We ran one-shot HSE06 on r2SCAN+rVV10 orbitals and geometries on a polar o-phase (Pca21) HfO2 (111) film with 8 layers of metal ions and vacuum on both sides (P ∥ c, 4 H2O(ads) per face and 1 H⁺ transferred (+ face → − face) per 45 Å² cell) (remark: not checked against measurements) and found that its surface formation energy (mean of both faces, relative to the crystal and free H2O at 0 K) is -0.20 J/m^2, its excess energy over the bulk monoclinic (P21/c) polymorph and free H2O molecules at 0 K is 37.1 meV per cation, its total energy of the corresponding bulk phase relative to the bulk m-phase (P21/c) is 71.9 meV per cation and its ΔE_ads per cell for H2O on the clean film (negative for exothermic adsorption) is -9.264 eV.

We ran r2SCAN on r2SCAN+rVV10 geometries on an isolated slab with 6 metal-atom layers built from bulk P21/c Hf0.5Zr0.5O2 in the (001) orientation (alternating Hf and Zr planes, -1.5% biaxial strain, clean surfaces) (remark: not checked against measurements) and found that its surface formation energy (mean of both faces, relative to the equally strained crystal) is 1.60 J/m^2, its total energy referenced to the zero-strain bulk monoclinic phase (space group P21/c) is 455.4 meV per cation, its excess energy of the equally strained parent bulk over the zero-strain bulk monoclinic polymorph (P21/c) is 26.2 meV per cation and its magnitude of the vacuum potential step across the slab is 0.12 eV.

We ran one-shot HSE06 on r2SCAN+rVV10 orbitals and geometries on a free-standing (100) film of 4 cation layers cut from polar orthorhombic (Pca21) ZrO2 (polar axis c, with 2 × (O replaced by 2 F) on each face per 26 Å² cell) (remark: not checked against measurements) and found that its surface formation energy (mean of both faces, relative to the crystal and free HF and H2O at 0 K) is -1.10 J/m^2, its E − E_ref (ref.: bulk monoclinic P21/c with isolated HF and H2O at 0 K) is -378.7 meV per cation, its total energy of the corresponding bulk phase relative to the bulk m-phase (P21/c) is 62.4 meV per cation, its substitution energy per O replaced with 2 F, relative to the clean slab, with HF as reactant and H2O as by-product (negative if exothermic) is -2.292 eV and its change in ionization potential relative to the bare film (from the bulk VBM, averaged over both surfaces) is 1.50 eV.